First-principles data

## hexagonal BN, H(i), at the measured lattice, charge -1, atom: B with 1 H at 1.21 Å and 3 N at 1.54 Å, 1.2 Å from the defect
DFT-r2SCAN results
QTAIM atomic charge of B in the ground state: 2.14 e
shift in the QTAIM atomic charge of B from its value in the defect-free crystal: -0.08 e

## tetragonal TiAl3 in No. 139, B(i), other low-energy B site, coordination shell 4 Al + 2 Ti, distance to nearest ideal Ti position 1.91 Å
DFT-r2SCAN results
Bader charge on B: -3.10 e
Bader atomic volume of boron: 18.8 Å³

## cubic Ir in No. 225, boron diffusing interstitially, rate-limiting transition state for 3D diffusion, B adjacent to 4 Ir
DFT-r2SCAN results
Bader charge on B: 1.05 e
Bader atomic volume of boron: 3.9 Å³

## α-cristobalite SiO2(101) with 4.9 Q³ silanols/nm², B atom (in BClH2N; bonded to N and Cl, and to O of the surface) of the adsorbed product of the step O-BCl2* + NH3 → O-BCl(NH2)* + HCl (earlier: BCl3 binds at O-H and loses Cl as HCl), adsorbate coverage of 0.61 per nm²
r2SCAN on r2SCAN+rVV10 geometries results
remark: the product may have lower forms
atoms-in-molecules (AIM) charge on B in the ground state: 2.25 e
final-state Bader charge of B, including the core-hole charge: 1.53 e
number of electrons gained by the adsorbate on core-hole formation from Bader analysis, which overestimates the charge transfer: 0.44

## hexagonal SiC in No. 186, substitutional B on the Si site at the (4,2) single Shockley stacking fault on the (0001) plane, 6H, Zhdanov sequence towards the Si face, q = -1
DFT-r2SCAN results
boron Bader net charge at the nearest site to the fault plane: 1.74 e
nearest-neighbour distance of B at the site closest to the fault plane: 1.766 angstrom
QTAIM charge of B at a site remote from the fault: 1.73 e
nearest-neighbor distance of B far from the fault: 1.766 angstrom

## cubic W in No. 229, B interstitial at the (112) coherent twin boundary
DFT-r2SCAN results
Bader charge of B at the lowest-energy site in the fault: -1.29 e
shortest interatomic distance from B at its lowest-energy position in the fault: 2.078 angstrom
QTAIM charge of B at a site remote from the fault: -1.30 e
nearest-neighbor distance of B far from the fault: 1.978 angstrom
relaxation volume far from the fault: 9.5 Å³

## Si(100)-(2×1):F with F–Si–Si–F dimers, B atom (in BCl2; bonded to 2 Cl, and to F of the surface) of reacted BCl3 (split into BCl2F (with F from the slab, with no bond to the surface) and Cl (on Si)), adsorbate coverage of 0.85 per nm²
r2SCAN on r2SCAN+rVV10 geometries results
remark: other products may be lower
atoms-in-molecules (AIM) charge on B in the ground state: 2.21 e